First-principles data

rev-vdW-DF2 run on SiI3OC(CH3)(CHC(CH3)(O)) adsorbed at the Ni/Si-terminated (111) face of NiSi (remark: a lower, chelated state may have been missed) finished: minimum bond length from adsorbed-species oxygen to surface silicon = 1.71 Å, minimum bond length from adsorbed-species carbon to surface silicon = 2.02 Å, minimum bond length from adsorbed-species iodine to surface silicon = 2.91 Å, r_max(C–C), adsorbate-internal bonds = 1.53 Å, longest intra-adsorbate C-O bond length = 1.46 Å, O–Si bond distance in the adsorbate = 1.62 Å
r2SCAN+rVV10 run on Si(nPr)(OMe)3 adsorbed on dried amorphous SiO2, with strained, exposed Si and 1.4 free OH per nm², coverage 0.69 per nm², intact (remark: one small patch, and a learned potential made the glass; the surface is metastable, as it has a lower form) finished: min. d(O–Si), adsorbate O to surface Si = 1.75 Å, min. d(Si–O), adsorbate Si to surface O = 1.70 Å, largest change in Si-O bond length on adsorption = 0.277 Å, largest change in C-O bond length on adsorption = 0.027 Å
rev-vdW-DF2 run on SiI2OC(CH3)(CHC(CH3)(O)) adsorbed on Si-terminated CoSi2(111) finished: minimum bond length from adsorbed-species oxygen to surface silicon = 1.73 Å, minimum bond length from adsorbed-species carbon to surface cobalt = 2.27 Å, minimum bond length from adsorbed-species carbon to surface silicon = 1.94 Å, minimum bond length from adsorbed-species silicon to surface cobalt = 2.22 Å, shortest Si_ads–Si_surf distance = 2.85 Å, minimum bond length from adsorbed-species iodine to surface silicon = 2.95 Å
r2SCAN+rVV10 run on EtOH adsorbed on bare Si0.5Ge0.5(100), with buckled dimers (p(2×2)), coverage 0.82 per nm², intact (remark: one random arrangement of the alloy) finished: min. d(O–Si), adsorbate O to surface Si = 1.90 Å, largest change in C-O bond length on adsorption = 0.057 Å, largest change in O-H bond length on adsorption = 0.016 Å
rev-vdW-DF2 run on adsorbed OH on the Si termination of C49-TiSi2(021) (indexed with a < c < b) finished: minimum bond length from adsorbed-species oxygen to surface silicon = 1.75 Å, minimum bond length from adsorbed-species oxygen to surface titanium = 2.20 Å, O–H bond distance in the adsorbate = 0.98 Å
rev-vdW-DF2 run on surface-bound SiHOH on (10-11)-oriented hexagonal MoSi2 with silicon termination finished: minimum bond length from adsorbed-species oxygen to surface silicon = 1.84 Å, minimum bond length from adsorbed-species silicon to surface molybdenum = 2.52 Å, shortest Si_ads–Si_surf distance = 2.71 Å, O–H bond distance in the adsorbate = 0.98 Å, O–Si bond distance in the adsorbate = 1.90 Å, Si–H bond distance in the adsorbate = 1.50 Å